* Si, Mo_{Si} defect, charge -1, spin 1/2, about D2d symmetry, nucleus: Si with 4 Si at 2.35 to 2.36 Å, 5.94 Å from the atom with the most spin, mean of 4 alike: r²SCAN on HSE06 geometries (remark: the isotropic part lacks core polarization) isotropic hyperfine interaction with the ²⁹Si nucleus -1.56 MHz, silicon-29 dipolar hyperfine coupling constant (A∥ − A_iso)/2 -0.45 MHz